Simulation summary

Calculations on the (101) surface of Ag$_{2}$InTe$_{3}$ [#44] (slab: large) with BEEF-vdW, on RPBE's structures yield a COOH adsorption energy (BEEF-vdW) of 0.03 eV.
Calculations on the (111) surface of Ag$_{4}$Au$_{11}$Ni [#139] (slab: large) with BEEF-vdW, on RPBE's structures yield a COOH adsorption energy (BEEF-vdW) of -0.58 eV.